rVV10 gives a neutral Hf vacancy (site 4 of 4) in monoclinic Hf₄S₅Te₃ in Pm (24-atom simulation cell, with respect to the elemental phases) an E_f of 4.48 eV.
hybrid DFT (HSE06) predicts that a neutral interstitial H atom in monoclinic SnPd₂Te₃Se₃ in Cm (27-atom simulation cell, with respect to the elemental phases) (remark: doubtful: it includes the strain energy of another functional's geometry) has an E_f of 0.49 eV.
PET-MAD-S 1.6 (machine-learned potential) predicts that monoclinic HfTlSe₂Cl in P2₁/m has a polycrystalline shear modulus in the Voigt-Reuss-Hill approximation of 12.23 GPa, a VRH Young's modulus of 32.13 GPa, a Poisson's ratio (Voigt–Reuss–Hill average) of 0.314, a longitudinal wave speed c_L in a polycrystal of 2.617 km/s, a polycrystalline transverse sound velocity of 1.363 km/s and a θ_D^el of 147.7 K.
DFT (r2SCAN) gives the (100) facet of tetragonal Cu₂ZrSi₂ in I4/mmm (7.4 Å thick film) a workfunction of 4.67 eV.